According to r2SCAN+rVV10, CuAl2PN4 [I-4] has a net moment of 0.00 μB/atom. According to DFT-r2SCAN, SrBaC4 [#5] has a net moment of 0.00 μB/atom.